{"compound": "In4SeS", "space_group": "R-3m", "system": "at 4 GPa", "method": "OFR2", "density of states N(E) averaged over approximately E_F ± 0.4 eV [states/eV per atom]": 0.347}
{"compound": "SrCaAg2F8", "space_group": "I422", "method": "r2SCAN", "remark": "doubtful: a missing or small moment may come from starting with too little spin, or none", "density of states N(E) averaged over approximately E_F ± 0.4 eV [states/eV per atom]": 0.448}
{"compound": "Mn5Cu", "space_group": "Cmmm", "method": "r2SCAN", "density of states N(E) averaged over approximately E_F ± 0.4 eV [states/eV per atom]": 0.709, "Voigt–Reuss–Hill shear modulus [GPa]": 50.17, "Hill Young's modulus E_H [GPa]": 124.8, "maximum site-projected spin moment [μB]": 3.955, "polycrystalline Poisson's ratio ν (Hill average)": 0.244, "longitudinal sound speed in the polycrystalline material [km s⁻¹]": 4.713}
{"compound": "RhCo3Ni2Al6", "space_group": "I4/mmm", "method": "HSE06", "density of states N(E) averaged over approximately E_F ± 0.4 eV [states/eV per atom]": 0.203, "spin polarisation near the Fermi level [%]": 13.35, "maximum site-projected spin moment [μB]": 1.467}
{"compound": "Ni9AlSn2", "space_group": "P4/mmm", "method": "r2SCAN", "density of states N(E) averaged over approximately E_F ± 0.4 eV [states/eV per atom]": 0.861}
{"compound": "ordered Mo0.5W0.5Si2", "space_group": "P4/nmm", "system": "(001) in-plane biaxial strain of +2%, no out-of-plane cell relaxation", "method": "HSE06", "density of states N(E) averaged over approximately E_F ± 0.4 eV [states/eV per atom]": 0.055}
{"compound": "In5Ga3P8", "space_group": "C2/m", "method": "r2SCAN", "remark": "doubtful", "density of states N(E) averaged over approximately E_F ± 0.4 eV [states/eV per atom]": 0.420}
{"compound": "HfTaFe4", "space_group": "P-3m1", "method": "r2SCAN", "remark": "doubtful: two programs disagree under PBEsol", "density of states N(E) averaged over approximately E_F ± 0.4 eV [states/eV per atom]": 0.688}